Computed values

* InGaZnO4 in the amorphous state, 11 non-hydroxyl O atoms (those within 4 Å of the defect) at interstitial H (charge -1; as a hydroxyl; nearest metals Ga at 2.3 Å, Ga at 2.5 Å, Zn at 2.8 Å, In at 2.9 Å and In at 3.0 Å): r2SCAN (remark: not checked against measurements; a learned potential made the glass; it may ionize in a larger cell; metals trap two of the electrons, and in HSE06 such forms are almost never as stable as charge +1; includes a lasting rearrangement of the glass; without the cell's charged background, about 0.2 eV higher per unit of positive charge) average defect-induced change in the initial-state O 1s binding energy of the same atoms -0.16 eV
* a-InGaZnO (In:Ga:Zn = 3:1:2), 13 O atoms (those within 4 Å of the defect) at interstitial H (charge -1; as H on metal; nearest metals Zn at 1.7 Å, In at 2.0 Å, Ga at 2.9 Å, Zn at 2.9 Å and Zn at 3.2 Å): r2SCAN (remark: not checked against measurements; a learned potential made the glass; usually not the lowest form at this charge; without the cell's charged background, about 0.2 eV higher per unit of positive charge) average defect-induced change in the initial-state O 1s binding energy of the same atoms 0.00 eV
* amorphous oxide of In and Zn in the atomic ratio 1:3, 9 non-hydroxyl O atoms (those within 4 Å of the defect) at interstitial H (charge +1; as a hydroxyl; nearest metals Zn at 2.3 Å, In at 2.5 Å, Zn at 2.7 Å, Zn at 2.7 Å and Zn at 2.8 Å): r2SCAN (remark: not checked against measurements; a learned potential made the glass; includes a lasting rearrangement of the glass; without the cell's charged background, about 0.2 eV higher per unit of positive charge) average defect-induced change in the initial-state O 1s binding energy of the same atoms -0.11 eV
* a-InGaZnO (In:Ga:Zn = 2:1:1), 11 non-hydroxyl O atoms (those within 4 Å of the defect) at interstitial H (charge +1; as a hydroxyl; nearest metals Zn at 2.4 Å, Ga at 2.5 Å, In at 2.7 Å, Zn at 2.8 Å and Ga at 3.1 Å): r2SCAN (remark: not checked against measurements; a learned potential made the glass; without the cell's charged background, about 0.2 eV higher per unit of positive charge) average defect-induced change in the initial-state O 1s binding energy of the same atoms 0.09 eV
* Ga2O3 in the amorphous state, 11 O atoms (those within 4 Å of the defect) at an O vacancy (charge 0; the missing O was bonded to 3 Ga; nearest metals Ga at 1.3 Å, Ga at 1.7 Å, Ga at 2.4 Å, Ga at 3.3 Å and Ga at 3.7 Å): r2SCAN (remark: not checked against measurements; a learned potential made the glass) average defect-induced change in the initial-state O 1s binding energy of the same atoms 0.04 eV
* amorphous In-Ga-Zn oxide (In:Ga:Zn = 2:1:2), 19 non-hydroxyl O atoms (those within 4 Å of the defect) at an O vacancy holding two H (charge +2; as one H on metal and a hydroxyl; the missing O was bonded to 2 In and 2 Zn; nearest metals In at 2.2 Å, In at 2.6 Å, Zn at 2.7 Å, Zn at 3.0 Å and In at 3.8 Å): r2SCAN (remark: not checked against measurements; a learned potential made the glass; the structure isn't a minimum in HSE06; without the cell's charged background, about 0.2 eV higher per unit of positive charge) average defect-induced change in the initial-state O 1s binding energy of the same atoms 0.09 eV
* amorphous In-Ga-Zn oxide (In:Ga:Zn = 1:3:6), 12 non-hydroxyl O atoms (those within 4 Å of the defect) at interstitial H (charge -1; as a hydroxyl; nearest metals Ga at 2.3 Å, Zn at 2.4 Å, Zn at 2.7 Å, Zn at 2.8 Å and In at 3.0 Å): r2SCAN (remark: not checked against measurements; a learned potential made the glass; metals trap two of the electrons, and in HSE06 such forms are almost never as stable as charge +1; without the cell's charged background, about 0.2 eV higher per unit of positive charge) average defect-induced change in the initial-state O 1s binding energy of the same atoms 0.17 eV